{"compound": "wurtzite CdSe", "space_group": "P63mc", "system": "Bi on Se's site, with the pure elements as reservoirs", "method": "rev-vdW-DF2 with HSE06 band edges", "remark": "not checked against measurements", "midgap formation energy [eV]": 2.72, "thermodynamically stable charge state at EF = E_VBM + Eg/2 [e]": 0.00}
{"compound": "ferroelectric LiTaO3", "system": "gold in an interstitial position, with the pure elements as reservoirs", "method": "rev-vdW-DF2 with HSE06 band edges", "remark": "a lower state may be missing; the guest may have taken a host atom's site; not checked against measurements", "midgap formation energy [eV]": 3.71, "thermodynamically stable charge state at EF = E_VBM + Eg/2 [e]": 1}
{"compound": "rhombohedral Bi2Te3", "space_group": "No. 166", "system": "lead-on-bismuth substitution, with the pure elements as reservoirs", "method": "HSE06 hybrid DFT", "remark": "not checked against measurements", "midgap formation energy [eV]": -0.18, "thermodynamically stable charge state at EF = E_VBM + Eg/2 [e]": -1, "ΔEf(q = -1) with the Fermi energy at the VBM [eV]": 0.25}
{"compound": "InAlP2", "space_group": "P-4m2", "system": "interstitial Au, with the pure elements as reservoirs", "method": "HSE06 hybrid DFT", "remark": "a lower state may be missing; not checked against measurements", "midgap formation energy [eV]": 2.19, "thermodynamically stable charge state at EF = E_VBM + Eg/2 [e]": 1, "ΔEf(q = +1) with the Fermi energy at the VBM [eV]": 1.06, "ΔEf(q = 0) with the Fermi energy at the VBM [eV]": 2.71, "ΔEf(q = -1) with the Fermi energy at the VBM [eV]": 4.42}
{"compound": "zircon-type HfSiO4", "system": "platinum-on-hafnium substitution, with the pure elements as reservoirs", "method": "r2SCAN with HSE06 band edges", "remark": "not checked against measurements", "midgap formation energy [eV]": 12.44, "thermodynamically stable charge state at EF = E_VBM + Eg/2 [e]": -1}
{"compound": "rhombohedral YOF", "system": "lead-on-yttrium substitution, with the pure elements as reservoirs", "method": "HSE06 hybrid DFT", "remark": "a hybrid suits this metal reservoir poorly; not checked against measurements", "midgap formation energy [eV]": 7.40, "thermodynamically stable charge state at EF = E_VBM + Eg/2 [e]": -1, "ΔEf(q = +1) with the Fermi energy at the VBM [eV]": 6.04, "ΔEf(q = -1) with the Fermi energy at the VBM [eV]": 10.72}
{"compound": "ordered ZnSe0.25S0.75", "space_group": "No. 215", "system": "antimony-on-zinc substitution, an ordered alloy, with the pure elements as reservoirs", "method": "r2SCAN with HSE06 band edges", "remark": "not checked against measurements", "midgap formation energy [eV]": 3.09, "thermodynamically stable charge state at EF = E_VBM + Eg/2 [e]": 1}
{"compound": "rhombohedral Sb2Te3", "system": "bismuth-on-tellurium substitution, on the 6c site with 3 Sb neighbours at a mean 3.00 Å, with the pure elements as reservoirs", "method": "HSE06 hybrid DFT", "remark": "an unsure finite-size correction; not checked against measurements", "midgap formation energy [eV]": 0.17, "thermodynamically stable charge state at EF = E_VBM + Eg/2 [e]": -1, "ΔEf(q = -1) with the Fermi energy at the VBM [eV]": 0.41}
{"compound": "ordered Mg0.5Zn0.5Se", "space_group": "No. 115", "system": "cadmium-on-zinc substitution, an ordered alloy, with the pure elements as reservoirs", "method": "rev-vdW-DF2 with HSE06 band edges", "remark": "not checked against measurements", "midgap formation energy [eV]": 0.30, "thermodynamically stable charge state at EF = E_VBM + Eg/2 [e]": 0.00}
{"compound": "zinc-blende CdTe", "space_group": "F-43m", "system": "N on Te's site, with the pure elements as reservoirs", "method": "HSE06 hybrid DFT", "remark": "not checked against measurements", "midgap formation energy [eV]": 3.40, "thermodynamically stable charge state at EF = E_VBM + Eg/2 [e]": -1, "ΔEf(q = -1) with the Fermi energy at the VBM [eV]": 4.18}
{"compound": "ordered Ga0.5Al0.5Sb", "space_group": "No. 115", "system": "cobalt-on-gallium substitution, an ordered alloy, with the pure elements as reservoirs", "method": "rev-vdW-DF2 with HSE06 band edges", "remark": "not checked against measurements", "midgap formation energy [eV]": 1.62, "thermodynamically stable charge state at EF = E_VBM + Eg/2 [e]": -1}
{"compound": "InAl3As4", "space_group": "P-43m", "system": "Ta on In's site, an ordered alloy, with the pure elements as reservoirs", "method": "rev-vdW-DF2 with HSE06 band edges", "remark": "not checked against measurements", "midgap formation energy [eV]": 2.41, "thermodynamically stable charge state at EF = E_VBM + Eg/2 [e]": 1}
{"compound": "zinc blende BAs", "system": "potassium-on-boron substitution, with the pure elements as reservoirs", "method": "HSE06 hybrid DFT", "remark": "not converged with the cell's size; not checked against measurements", "midgap formation energy [eV]": 7.59, "thermodynamically stable charge state at EF = E_VBM + Eg/2 [e]": 0.00, "ΔEf(q = +1) with the Fermi energy at the VBM [eV]": 7.23, "ΔEf(q = 0) with the Fermi energy at the VBM [eV]": 7.59, "ΔEf(q = -1) with the Fermi energy at the VBM [eV]": 8.54, "ΔEf(q = -2) with the Fermi energy at the VBM [eV]": 9.98}
{"compound": "Te-I", "system": "substitutional antimony, with the pure elements as reservoirs", "method": "HSE06 hybrid DFT", "remark": "an unsure finite-size correction; not checked against measurements", "midgap formation energy [eV]": 0.14}
{"compound": "YAG (Y3Al5O12)", "system": "rhenium-on-aluminum substitution, on the 16a site with 6 O neighbours at a mean 1.92 Å, with the pure elements as reservoirs", "method": "r2SCAN with HSE06 band edges", "remark": "not checked against measurements", "midgap formation energy [eV]": 5.40, "thermodynamically stable charge state at EF = E_VBM + Eg/2 [e]": 1}
{"compound": "ordered Mg0.125Zn0.875Se", "space_group": "No. 216", "system": "phosphorus-on-magnesium substitution, an ordered alloy, with the pure elements as reservoirs", "method": "rev-vdW-DF2 with HSE06 band edges", "remark": "not checked against measurements", "midgap formation energy [eV]": 4.07, "thermodynamically stable charge state at EF = E_VBM + Eg/2 [e]": 1}
{"compound": "tungsten oxide (WO3)", "space_group": "No. 14", "system": "nickel in an interstitial position, with the pure elements as reservoirs", "method": "r2SCAN with HSE06 band edges", "remark": "a lower state may be missing; not checked against measurements", "midgap formation energy [eV]": -1.88, "thermodynamically stable charge state at EF = E_VBM + Eg/2 [e]": 2}
{"compound": "galena (PbS)", "system": "chromium-on-lead substitution, with the pure elements as reservoirs", "method": "HSE06 hybrid DFT", "remark": "a hybrid suits this metal reservoir poorly; not checked against measurements", "midgap formation energy [eV]": -0.33, "thermodynamically stable charge state at EF = E_VBM + Eg/2 [e]": 0.00, "ΔEf(q = +1) with the Fermi energy at the VBM [eV]": -0.61, "ΔEf(q = 0) with the Fermi energy at the VBM [eV]": -0.33}
{"compound": "ordered In0.125Al0.875N", "space_group": "No. 8", "system": "strontium-on-aluminum substitution, an ordered alloy, on the 2a site with 4 N neighbours at a mean 1.91 Å, with the pure elements as reservoirs", "method": "rev-vdW-DF2 with HSE06 band edges", "remark": "not converged with the cell's size; not checked against measurements", "midgap formation energy [eV]": 4.15, "thermodynamically stable charge state at EF = E_VBM + Eg/2 [e]": -1}
{"compound": "zinc blende ZnSe", "space_group": "No. 216", "system": "scandium-on-zinc substitution, with the pure elements as reservoirs", "method": "HSE06 hybrid DFT", "remark": "a hybrid suits this metal reservoir poorly; not checked against measurements", "midgap formation energy [eV]": -1.65, "thermodynamically stable charge state at EF = E_VBM + Eg/2 [e]": 1, "ΔEf(q = +1) with the Fermi energy at the VBM [eV]": -2.86}
{"compound": "3R-MoS2", "system": "erbium-on-molybdenum substitution, with the pure elements as reservoirs", "method": "r2SCAN+rVV10 with HSE06 band edges", "remark": "the guest's 4f shell is frozen; not checked against measurements", "midgap formation energy [eV]": 0.23, "thermodynamically stable charge state at EF = E_VBM + Eg/2 [e]": -1}
{"compound": "Cu2O", "space_group": "Pn-3m", "system": "C on Cu's site, with the pure elements as reservoirs", "method": "HSE06 hybrid DFT", "remark": "not checked against measurements", "midgap formation energy [eV]": 3.25, "thermodynamically stable charge state at EF = E_VBM + Eg/2 [e]": -1, "ΔEf(q = +2) with the Fermi energy at the VBM [eV]": 3.54, "ΔEf(q = +1) with the Fermi energy at the VBM [eV]": 3.73, "ΔEf(q = -1) with the Fermi energy at the VBM [eV]": 4.26}
{"compound": "rutile GeO2", "system": "iridium-on-germanium substitution, with the pure elements as reservoirs", "method": "HSE06 hybrid DFT", "remark": "a hybrid suits this metal reservoir poorly; not checked against measurements", "midgap formation energy [eV]": 3.10, "thermodynamically stable charge state at EF = E_VBM + Eg/2 [e]": 0.00, "ΔEf(q = +1) with the Fermi energy at the VBM [eV]": 1.66, "ΔEf(q = 0) with the Fermi energy at the VBM [eV]": 3.10, "ΔEf(q = -1) with the Fermi energy at the VBM [eV]": 5.91}
{"compound": "ordered AlSb0.5As0.5", "space_group": "No. 115", "system": "nickel-on-aluminum substitution, an ordered alloy, with the pure elements as reservoirs", "method": "HSE06 hybrid DFT", "remark": "a hybrid suits this metal reservoir poorly; not checked against measurements", "midgap formation energy [eV]": 1.22, "thermodynamically stable charge state at EF = E_VBM + Eg/2 [e]": -1, "ΔEf(q = 0) with the Fermi energy at the VBM [eV]": 1.54, "ΔEf(q = -1) with the Fermi energy at the VBM [eV]": 1.89}
{"compound": "monoclinic As2Se3", "space_group": "No. 14", "system": "lithium in an interstitial position, with the pure elements as reservoirs", "method": "HSE06 hybrid DFT", "remark": "a lower state may be missing; not checked against measurements", "midgap formation energy [eV]": -1.61, "thermodynamically stable charge state at EF = E_VBM + Eg/2 [e]": 1, "ΔEf(q = +1) with the Fermi energy at the VBM [eV]": -2.63}
{"compound": "ordered AlSb0.75As0.25", "space_group": "No. 215", "system": "nickel-on-aluminum substitution, an ordered alloy, with the pure elements as reservoirs", "method": "rev-vdW-DF2 with HSE06 band edges", "remark": "not checked against measurements", "midgap formation energy [eV]": 1.77, "thermodynamically stable charge state at EF = E_VBM + Eg/2 [e]": -1}
{"compound": "alpha-TeO2", "system": "potassium-on-tellurium substitution, with the pure elements as reservoirs", "method": "HSE06 hybrid DFT", "remark": "not checked against measurements", "midgap formation energy [eV]": -0.49, "thermodynamically stable charge state at EF = E_VBM + Eg/2 [e]": -3, "ΔEf(q = +1) with the Fermi energy at the VBM [eV]": 0.40, "ΔEf(q = -1) with the Fermi energy at the VBM [eV]": 2.85, "ΔEf(q = -3) with the Fermi energy at the VBM [eV]": 5.80}
{"compound": "zinc-blende ZnS", "space_group": "F-43m", "system": "Be on Zn's site, with the pure elements as reservoirs", "method": "r2SCAN with HSE06 band edges", "remark": "not checked against measurements", "midgap formation energy [eV]": -0.26, "thermodynamically stable charge state at EF = E_VBM + Eg/2 [e]": 0.00}
{"compound": "Bi3SbTe6", "space_group": "R-3m", "system": "interstitial Cu, an ordered alloy, with the pure elements as reservoirs", "method": "HSE06 hybrid DFT", "remark": "a lower state may be missing; not checked against measurements", "midgap formation energy [eV]": 0.22, "thermodynamically stable charge state at EF = E_VBM + Eg/2 [e]": 1, "ΔEf(q = +1) with the Fermi energy at the VBM [eV]": -0.14}
{"compound": "luzonite Ga3AlAs4", "space_group": "P-43m", "system": "Ta on Al's site, an ordered alloy, with the pure elements as reservoirs", "method": "HSE06 hybrid DFT", "remark": "a hybrid suits this metal reservoir poorly; not checked against measurements", "midgap formation energy [eV]": 2.67, "thermodynamically stable charge state at EF = E_VBM + Eg/2 [e]": 0.00, "ΔEf(q = +2) with the Fermi energy at the VBM [eV]": 1.75, "ΔEf(q = +1) with the Fermi energy at the VBM [eV]": 1.99, "ΔEf(q = 0) with the Fermi energy at the VBM [eV]": 2.67}
{"compound": "rhombohedral BaTiO3", "system": "cobalt in an interstitial position, with the pure elements as reservoirs", "method": "HSE06 hybrid DFT", "remark": "a lower state may be missing; a hybrid suits this metal reservoir poorly; not checked against measurements", "midgap formation energy [eV]": 1.44, "thermodynamically stable charge state at EF = E_VBM + Eg/2 [e]": 2, "ΔEf(q = +3) with the Fermi energy at the VBM [eV]": -4.55, "ΔEf(q = +2) with the Fermi energy at the VBM [eV]": -2.72, "ΔEf(q = +1) with the Fermi energy at the VBM [eV]": 0.42, "ΔEf(q = -1) with the Fermi energy at the VBM [eV]": 7.64}
{"compound": "ordered Mg0.5Zn0.5O", "space_group": "No. 26", "system": "boron-on-magnesium substitution, an ordered alloy, with the pure elements as reservoirs", "method": "rev-vdW-DF2 with HSE06 band edges", "remark": "not checked against measurements", "midgap formation energy [eV]": 0.33, "thermodynamically stable charge state at EF = E_VBM + Eg/2 [e]": 1}